First-principles data

Eu2H2BrCl (P4mm) | r²SCAN | Eu 5d PDOS per atom integrated over occupied states: 1.1 | mean energy of the filled europium 5d states measured from the valence band edge: -4.73 eV | Eu 4f PDOS per atom integrated over occupied states: 7.0 | mean energy of the filled europium 4f states measured from the valence band edge: -0.11 eV | H 1s PDOS per atom integrated over occupied states: 1.2 | mean energy of the filled hydrogen 1s states measured from the valence band edge: -4.04 eV
HfGeO4 (I41/amd) | r²SCAN | K/G: 2.32 | speed of longitudinal sound waves: 6.81 km s⁻¹ | transverse elastic wave velocity vt: 3.56 km s⁻¹ | mean sound speed: 3.99 km s⁻¹ | Debye temperature TD: 524 K | lower limit of lattice thermal conductivity: 1.5 W m⁻¹ K⁻¹
SrY₅Bi₆ (C2/m) | r2SCAN+rVV10 | product of resistivity and electron mean free path along the least favourable axis: 46.3 ×10⁻¹⁶ Ω m²
Mg₃Pt₄Si₂ (C2/m) | r²SCAN | plasma energy: 5.44 eV | vF,rms: 8.31 ×10⁵ m/s | resistivity–mean free path product (ρλ): 14.4 ×10⁻¹⁶ Ω m² | smallest intraband plasma frequency: 4.40 eV | max. plasma freq.: 6.47 eV | product of bulk resistivity and mean free path (ρ0λ) along the optimal axis: 10.1 ×10⁻¹⁶ Ω m²